Computed values

| formula | space group | method | remark | mixing energy relative to Sr₂MnO₃ and Sr₂PdO₃ in the Immm structure [meV per atom] |
|---|---|---|---|---|
| Sr₄MnPdO₆ | C2/m | r²SCAN | doubtful: the cell and its end members may not have kept one structure | -12.77 |